We ran HSE06 on a (10-10)-oriented surface of MnTaGe (P-62m) (16.7 Å thick film) and found that its density of states within about 0.2 eV of the Fermi energy is 0.278 states/eV per atom, its degree of spin polarisation around EF is 24.75 % and its largest single-site spin moment (m_max) is 3.844 μ_B.
When LaBSiO5 stillwellite (P3_1) is calculated with HSE06, the a-axis length is 6.834 Å and the length of lattice vector c is 6.784 Å. When it is measured, a = 6.874, c = 6.717 Å.
When MoNb5 (P4/mmm) is calculated with HISS, the calculated electronic band gap is 0.00 eV.
When the (11-20) surface of Ta2CN (P-6m2) (6.0 Å film) is calculated with GGA-PBEsol, the density of states within about 0.2 eV of the Fermi energy is 0.648 states/eV per atom.
We ran WC on HfAgScS4 (Imma) (remark: doubtful: it includes the strain energy of another functional's geometry) and found that its formation energy per atom is -1.44 eV atom⁻¹.
We ran rVV10 on Pt3SnZr2Se6Te6 (Cm) and found that its volume is 26.5 A^3/atom.
We ran GAM on a neutral Ni vacancy defect (Vac_{Ni}) (next to 2 Co, 3 Ni and 6 Si) in Ni3Co3Si4 (Pmm2) (30-atom host supercell) and found that its density of states within about 0.4 eV of the Fermi energy is 0.718 states/eV per atom, its degree of spin polarisation around EF is -27.06 %, its total spin moment per cell is 7.34 μ_B and its largest single-site spin moment (m_max) is 1.275 μ_B.
We ran r²SCAN on a (010)-oriented surface of Au2Pd2Ca7 (Imm2) (7.6 Å thick film) and found that its density of states within about 0.2 eV of the Fermi energy is 0.731 states/eV per atom.
When a (001)-oriented surface of Au4Sc (I4/m) (8.1 Å thick film) is calculated with optB86b-vdW, the work function φ is 4.57 eV.
We ran DSH on a neutral Mn self-interstitial (Mn_{i}) in MnCa5Se6 (C2/m) (36-atom host supercell) and found that its total spin moment per cell is 18 μ_B and its largest single-site spin moment (m_max) is 4.793 μ_B.
When In incorporated on the Cd sublattice (In_{Cd}) (site 4 of 6) in HgCd6S4Se3 (R3m) (on 1 of 18 sublattice sites) is calculated with r2SCAN+rVV10, the calculated widest gap in the density of states around EF is 0.540 eV and the calculated gap between the highest occupied and lowest unoccupied levels is 0.000 eV.
We ran PET-OMAD-S (machine-learned potential) on P incorporated on the Bi sublattice (P_{Bi}) in Ga2SbBi (P-4m2) (on 1 of 8 sublattice sites) and found that its substitutional energy is -0.61 eV.
When Ni7CoGe4 (Pm) is calculated with HSE06, the density of states within about 0.4 eV of the Fermi energy is 0.295 states/eV per atom.
When a (10-10)-oriented surface of Zn2MgF6 (P-31m) (13.3 Å thick film) is calculated with r²SCAN, the valence band maximum below the vacuum level is 8.02 eV.
We ran GGA-PBEsol on Al2CS (I-42d) and found that its lowest optical-branch frequency at the BZ center (negative for an imaginary mode) is 183.6 cm⁻¹.
When the (10-10) surface of Au7Cu2 (P-62m) (20.0 Å film) is calculated with r²SCAN, the density of states within about 0.2 eV of the Fermi energy is 0.260 states/eV per atom.
When a sheet of LuHCl (R-3m) (2 layers) is calculated with optPBE-vdW, the cleavage energy is 0.29 J m-2.
When a (110)-oriented surface of Cu7Rh3 (C2/m) (14.1 Å thick film) is calculated with r2SCAN+D3(BJ)-ATM, the density of states within about 0.2 eV of the Fermi energy is 0.935 states/eV per atom.
We ran GGA-PBEsol on a neutral In-on-Sc antisite defect (In_{Sc}) in In3Pd2Sc3 (P-62m) (24-atom supercell, elemental reference states) and found that its ΔEf is 1.40 eV.
We ran LDA on a 2D sheet of CdV2Br6 and found that its largest single-site spin moment (m_max) is 2.770 μ_B.
When Co2Fe6N (I4/mmm) is calculated with GGA-PBEsol, the bulk modulus B is 199 GPa.
We ran MACE-MPA-0 (machine-learned potential) on a neutral Al-on-vanadium antisite defect (Al_{V}) in AlVTi5C3 (R3m) (40-atom supercell, elemental reference states) and found that its ΔEf is -2.08 eV.
We ran HISS on InNbO4 (C2/m) and found that its calculated electronic band gap is 5.92 eV.
We ran GGA-PBEsol on Ag2Zn2TeO6 (C2/m) and found that its volume is 13.9 A^3/atom.